{"formula": "amorphous InGaZnO₄", "case": "O atom (neighbours Zn at 1.91 Å (which has 4 O), Zn at 1.96 Å (5 O), Zn at 1.99 Å (5 O), Zn at 2.07 Å (4 O)), defect-free, melt-quenched sample 6, broadened by 1 eV, energy scale aligned to the experimental peak of ZnO", "xc": "r2SCAN with a full core hole", "remark": "not checked against measurements; a learned potential made the glass", "cross section at the 1st of 3 maxima in the O K-edge NEXAFS spectrum [Mb]": 1.14, "peak absorption cross section at the oxygen K edge (2nd peak out of 3) [Mb]": 0.59, "absolute height of the 3rd of 3 oxygen K-edge absorption peaks [Mb]": 0.59}